| formula | space group | system | functional | remark | structural energy difference ΔE relative to the fcc phase [meV per atom] |
|---|---|---|---|---|---|
| hcp Ca | P6_3/mmc, #194 | initially HCP | GGA-PBE | doubtful: it includes the strain energy of another functional's geometry | 2.02 |